{"formula": "Y4PtGa12", "sg": "Im-3m, No. 229", "xc": "r2SCAN", "ħω_p (intraband, unscreened) [eV]": 3.66, "first (lowest) plasmon energy [eV]": 14.61, "localized surface plasmon resonance quality factor −ε1/ε2 at 633 nm": 0.20, "solar absorptance of an opaque sample [%]": 34, "luminous transmittance T_lum for a 10 nm thin film [%]": 17, "mean interband ε″ (800–2500 nm)": 58}
{"formula": "ZrNi2Pt", "sg": "I-4m2, No. 119", "xc": "r2SCAN", "ħω_p (intraband, unscreened) [eV]": 3.96, "smallest principal Drude plasma energy ħω_p [eV]": 3.88, "first (lowest) plasmon energy [eV]": 14.34, "solar absorptance of an opaque sample [%]": 45, "luminous transmittance T_lum for a 10 nm thin film [%]": 16, "width of the hyperbolic region [eV]": 0.00}
{"formula": "Sr2LaSi4", "sg": "Immm, No. 71", "xc": "r2SCAN", "ħω_p (intraband, unscreened) [eV]": 3.23, "smallest principal Drude plasma energy ħω_p [eV]": 2.34, "first (lowest) plasmon energy [eV]": 13.06, "solar absorptance of an opaque sample [%]": 52, "luminous transmittance T_lum for a 10 nm thin film [%]": 47, "width of the hyperbolic region [eV]": 0.00}
{"formula": "La2Zn4In3Ga", "sg": "P-4m2, No. 115", "xc": "r2SCAN", "ħω_p (intraband, unscreened) [eV]": 4.73, "smallest principal Drude plasma energy ħω_p [eV]": 4.12, "first (lowest) plasmon energy [eV]": 12.30, "localized surface plasmon resonance quality factor −ε1/ε2 at 633 nm": 0.12, "solar absorptance of an opaque sample [%]": 40, "luminous transmittance T_lum for a 10 nm thin film [%]": 20}
{"formula": "VCuSi2", "sg": "P4/nmm", "xc": "r2SCAN", "ħω_p (intraband, unscreened) [eV]": 1.60, "smallest principal Drude plasma energy ħω_p [eV]": 1.47, "first (lowest) plasmon energy [eV]": 20.26, "solar absorptance of an opaque sample [%]": 47, "luminous transmittance T_lum for a 10 nm thin film [%]": 18, "width of the hyperbolic region [eV]": 0.00}
{"formula": "CaGa4", "sg": "I4/mmm, No. 139", "xc": "r2SCAN", "ħω_p (intraband, unscreened) [eV]": 5.07, "smallest principal Drude plasma energy ħω_p [eV]": 2.93, "first (lowest) plasmon energy [eV]": 13.42, "solar absorptance of an opaque sample [%]": 37, "luminous transmittance T_lum for a 10 nm thin film [%]": 13, "width of the hyperbolic region [eV]": 0.28}
{"formula": "CrNi2Ir", "sg": "I-4m2", "xc": "r2SCAN", "ħω_p (intraband, unscreened) [eV]": 4.18, "smallest principal Drude plasma energy ħω_p [eV]": 2.47, "first (lowest) plasmon energy [eV]": 23.76, "localized surface plasmon resonance quality factor −ε1/ε2 at 633 nm": 0.25, "solar absorptance of an opaque sample [%]": 31, "luminous transmittance T_lum for a 10 nm thin film [%]": 14}
{"formula": "Y3AgGa2", "sg": "P4/mmm", "xc": "r2SCAN", "ħω_p (intraband, unscreened) [eV]": 3.18, "smallest principal Drude plasma energy ħω_p [eV]": 2.69, "first (lowest) plasmon energy [eV]": 12.94, "localized surface plasmon resonance quality factor −ε1/ε2 at 633 nm": 0.08, "solar absorptance of an opaque sample [%]": 41, "luminous transmittance T_lum for a 10 nm thin film [%]": 20}